trigonal TiWS4 (space group P-3m1, #164)
functional: r²SCAN+rVV10
density: 5.38 g/cm³
energy above competing phases: 36 meV/atom
cohesive energy: 5.45 eV/atom
states at Fermi level: 0.09 per eV per atom

hexagonal SrO2 (space group P-6m2, #187)
functional: r2SCAN
density: 4.01 g/cm³
energy above competing phases: 236 meV/atom
cohesive energy: 4.35 eV/atom
measured: SrO2 (I4/mmm): density = 4.78 g/cm³

PtSi2As4 (space group P-1), no spin
functional: r²SCAN+rVV10
density: 6.10 g/cm³
cohesive energy: 4.29 eV/atom

MoGa2Si (space group Cmcm)
functional: r2SCAN
density: 6.77 g/cm³
cohesive energy: 4.11 eV/atom
states at Fermi level: 0.36 per eV per atom